{"formula": "α-quartz GeO2", "sg": "P3121", "case": "N on O's site next to P on Ge's site, charge 0, C1 symmetry, local vibrational mode: the 4th highest of 7, in a phonon gap", "xc": "r²SCAN", "vibration angle of the defect's P atom with respect to the c-axis [°]": 50}